When Na$_{2}$InGaH$_{4}$ [Amm2] (uniaxial [001] strain of +1.6%) is calculated with PET-OMat-S (machine-learned potential), the E$_{strained}$ − E$_{unstrained}$ is 0.406 meV/atom and the applied uniaxial stress (σ > 0 for tension) is 0.477 GPa.

We ran WC on CaF2 [Fm-3m] (+2% uniaxial strain along [110]) and found that its E$_{strained}$ − E$_{unstrained}$ is 1.551 meV/atom and its applied uniaxial stress (σ > 0 for tension) is 1.889 GPa.

We ran DFT (PBEsol) on Na4AuIBrCl [P2/m] (-1.6% uniaxial strain along [001]) and found that its E$_{strained}$ − E$_{unstrained}$ is 0.539 meV/atom and its applied uniaxial stress (σ > 0 for tension) is -0.401 GPa.

We ran PET-OMAD-S+D3(BJ) (machine-learned potential) on Te2Se [R3m] (-2.4% biaxial strain in the (0001) plane) and found that its E$_{strained}$ − E$_{unstrained}$ is 5.508 meV/atom and its mean in-plane stress σ$_{∥}$ (positive = tensile) is -1.353 GPa.

When Si-III (-2.4% biaxial strain parallel to (001)) is calculated with PET-MAD-S 1.6 (machine-learned potential), the E$_{strained}$ − E$_{unstrained}$ is 12.93 meV/atom and the mean in-plane stress σ$_{∥}$ (positive = tensile) is -4.843 GPa.

We ran r2SCAN meta-GGA on RbMgBi [P4/nmm] (ε$_{biax}$ = -2.25% in the (110) plane, all other strains zero) and found that its E$_{strained}$ − E$_{unstrained}$ is 6.158 meV/atom and its mean in-plane stress σ$_{∥}$ (positive = tensile) is -1.305 GPa.

When wurtzite GaAs (-1% biaxial strain parallel to (11$\bar{2}$0)) is calculated with PET-OMAD-S (machine-learned potential), the E$_{strained}$ − E$_{unstrained}$ is 1.771 meV/atom and the mean in-plane stress σ$_{∥}$ (positive = tensile) is -1.289 GPa.

When Al$_{6}$Si$_{5}$ [R$\bar{3}$c] (ε$_{biax}$ = -2.4% in the (0001) plane, all other strains zero) is calculated with r2SCAN meta-GGA, the E$_{strained}$ − E$_{unstrained}$ is 13.94 meV/atom and the mean in-plane stress σ$_{∥}$ (positive = tensile) is -5.057 GPa.